Simulation summary

* trigonal ZnBeMgTe₃ [P3m1]: HSE12s calculated Eg^dir 2.895 eV, hole effective mass (harmonic mean over directions) 0.316 m0